## intermetallic TiRuCoAl (Pmmm)
HSE results
average volume per atom: 13 Å3/atom

## B1 indium monoselenide
HSE results
average volume per atom: 25 Å3/atom

## NaCuMnSe2 (Cm), -0.8% biaxial strain in the (001) plane
GGA-PBEsol results
average volume per atom: 20 Å3/atom

## intermetallic MgGa6Al (P4/mmm), under an applied pressure of 10 GPa
MS2 results
average volume per atom: 16 Å3/atom